When a Mg (0001) [P6₃/mmc]/KPrO₂ (0001) [R3̄m] stack is calculated with r²SCAN+rVV10 with HSE06 band edges (remark: this method failed a lab check: a barrier's change between two metals on one substrate; 4f levels left out), the electron barrier is 4.28 eV and the hole barrier is 0.743 eV.
When tetragonal barium yttrium tantalate is calculated with DFT (r2SCAN), the net moment is 0.00 μB/atom.
When Sr₃P₄ (010) [Fdd2] covered by TaSb₂ (201̄) [C2/m] is calculated with r²SCAN+rVV10 (remark: this method failed a lab check: work of separation), the work of separation is 0.924 J/m².
We ran r²SCAN+rVV10 on Cu₂CdSnTe₄ (001) [I4̄2m] covered by SrTiN₂ (001) [P4/nmm] and found that its work of separation is 0.698 J/m², its shortest distance across is 1.86 Å and its interface dipole is -1.51 eV.